Compound & Space group & System & Method & Remark & Result & experimental value \\
\hline
TlGaSSe & - & 2D sheet & GGA-PBEsol & doubtful & electron affinity χ 4.90 eV & - \\
SrMg$_{2}$Bi$_{2}$ & P$\bar{3}$m1 & (11$\bar{2}$0) surface plane, 7.3 Å thick & HSE06@PBE & - & electron affinity χ 3.44 eV & - \\
Mn$_{2}$VSbTe$_{5}$ & P3m1 & 2D sheet, 1L nanosheet & LDA & - & net spin moment 1.27 μB per atom & - \\
ZrSnS$_{4}$ & P2/m & 2D sheet, layer count 2 & PBE+D3(BJ) & doubtful: the gap is so narrow that the bands may be inverted & hole effective mass m$_{h}$* harmonically averaged over directions 0.329 m_0 & - \\
TaNb2CN2 & Imm2 & Hf substituting for Nb (site 2 of 2), under +1.5% of biaxial strain in the (001) plane (on the ordered crystal's own axes), 10% Hf & optB88-vdW & - & DOS near E$_{F}$ (about ±0.4 eV) 0.362 states/eV per atom & - \\
FeB-type HfSi & Pnma & (1 0 0) surface plane, 6.9 Å thick & GGA-PBE & - & mean nearest-neighbour distance 2.545 Å; slab thickness between the outermost nuclei 5.239 Å; smallest interatomic separation 2.435 Å & - \\
Pb$_{2}$CdS$_{2}$Se & P$\bar{3}$m1 & - & GLLB-SC & - & calculated E$_{g}$ (direct) 1.371 eV & - \\
HfTiSi4 & F222 & (110) surface, 4.3 Å film & GGA-PBE & - & surface energy per unit area 1.85 J/m² & - \\
ordered In$_{0.75}$Al$_{0.25}$As & Cm & (0 1 0) surface plane, 10.5 Å thick & LDA & - & mean nearest-neighbour distance 2.513 Å; slab thickness between the outermost nuclei 9.028 Å; smallest interatomic separation 2.416 Å & - \\
ordered Sn$_{0.25}$Ge$_{0.75}$ & P$\bar{4}$m2 & - & MACE-MPA-0 (machine-learned potential) & - & alloy formation energy referenced to the Fd$\bar{3}$m phases of germanium and tin 40.24 meV/atom & - \\
ordered Ga$_{0.5}$Al$_{1.5}$O$_{3}$ & R3 & neutral aluminum vacancy (VAl) (site 3 of 3), relative to the pure elements, supercell of 70 atoms & r²SCAN & - & E$_{form}$ 13.05 eV & - \\
zinc-blende ZnSe & F-43m & - & GGA-PBEsol & - & calculated band gap 1.03 eV & band gap 2.58 eV (sphalerite, at Γ) \\